| Crystal | Space group | Case | Method | Result |
|---|---|---|---|---|
| ZnCu2SiTe3S | Cm, No. 8 | (001) surface | r2SCAN | surface formation energy 0.39 J m-2 |
| Ag2Te3 | Fdd2, No. 43 | - | r²SCAN+rVV10 | average volume per atom 26.4 Å^3/atom |
| Ga3Te4 | P-43m, No. 215 | - | r²SCAN+rVV10 | width of the transparency window above the lowest plasmon 0.00 eV; energy width of the hyperbolic regime 0.00 eV; CIE 1976 a,b chroma 8; CIELAB lightness 64; a* (+ red, − green) -6; CIELAB yellow-blue coordinate b* -6 |
| hexagonal Pd2Ge | - | - | r2SCAN | average volume per atom 15.1 Å^3/atom |